HSE06@PBE run on monoclinic ZrGeSiO6 [P2] finished: calculated lowest direct bandgap = 6.276 eV
r2SCAN run on hexagonal ZnCaGeSb2 [P-6m2] finished: calculated bandgap energy = 0.00 eV
PBEsol run on monoclinic Sn3HfO8 [P2/m], under biaxial strain of +2.4% in the (001) plane, other dimensions fixed finished: average electron effective mass = 0.22 mₑ
PBE run on monoclinic Al2Sc3YN6 [C2], under biaxial strain of +2% in the (001) plane, other dimensions fixed finished: mean nearest-neighbour distance = 2.159 angstrom, d_min(N–first shell) = 2.064 angstrom, maximum first-shell N–neighbour separation r_max = 2.376 angstrom
PET-MAD-S 1.6+D3(BJ) (machine-learned potential) run on rhombohedral Ti3HfLa4O14 [R-3m], ε_biax = -3.6% in the (0001) plane finished: elastic strain energy = 38.11 meV atom⁻¹, half-trace of the in-plane stress tensor (compression negative) = -13.72 GPa
PBE run on hexagonal NbTlC2 [P63mc] finished: calculated bandgap energy = 0.28 eV
PBEsol run on tetragonal SnZnLa6C2 [P4/mmm] finished: ΔEf = -0.27 eV per atom
PBEsol run on rutile (TiO2), ε_biax = +2.4% in the (100) plane finished: lowest zone-center optical phonon frequency (negative if imaginary) = -114.7 cm^-1, mean electronic dielectric constant ε∞ = 8.145, static refractive index n(0) averaged over directions = 2.854; vs lab value: unstrained TiO2 (rutile, P42/mnm): electronic permittivity 7.37 (weighted mean over directions), refractive index 2.616 (at 589 nm, lower of two principal indices)